First-principles data

1. CaAl2O4 (Pmmn), (021) surface: r2SCAN surface energy γ 1.35 J m-2
2. R-Nb2O5 (C2/m), (311) surface: r²SCAN+rVV10 surface energy γ 0.79 J m-2
3. ReGaSi (001) (P4/nmm): r2SCAN surface energy γ 1.77 J m-2
4. NaCoAl4 (001) (Pmma), spin-paired calculation: r2SCAN surface energy γ 0.59 J m-2
5. Sr4RhSn2O10 (P21/c), (100) surface: r2SCAN surface energy γ 0.76 J m-2
6. Cu3O2(O2) (P-1), (001)-oriented surface: r²SCAN+U+rVV10 surface energy γ 0.61 J m-2
7. ScFe3Si2 (30-31) (P6/mmm): r2SCAN surface energy γ 2.16 J m-2
8. Cs2PbTe2 (02-1) (P-1): r2SCAN surface energy γ 0.12 J m-2
9. Cu2MgZrO4 (110) (Pbcm): r2SCAN surface energy γ 0.83 J m-2
10. Ag4PbMg13In2Te20 (P1), (010) surface: r²SCAN+rVV10 (remark: may be polar) surface energy γ 0.51 J m-2
11. orthorhombic perovskite yttrium scandate (021): r2SCAN surface energy γ 1.63 J m-2
12. Li6CuAl2 (11-20) (R-3m): r2SCAN surface energy γ 0.76 J m-2
13. LaPaNi2Si2 (10-13) (P-3m1), spin-paired calculation: r2SCAN surface energy γ 1.44 J m-2
14. Li2MgSe2 (201) (P42/nmc): r²SCAN+rVV10 surface energy γ 0.52 J m-2
15. K2CdH4 (010) (Pnma): r2SCAN surface energy γ 0.26 J m-2
16. ZrZnPb (21-30) (P63/mmc): r2SCAN surface energy γ 0.56 J m-2